Calculated properties

Crystal & Space group & Case & Theory & Frequency below which heat is carried in 100 nm grains (50%) [cm-1] & Frequency below which heat is carried in 100 nm grains (90%) [cm-1] \\
\hline
Zn3BeTe4 & I-42m, tetragonal & temperature: 600 K & r²SCAN+rVV10 & 47 & 98 \\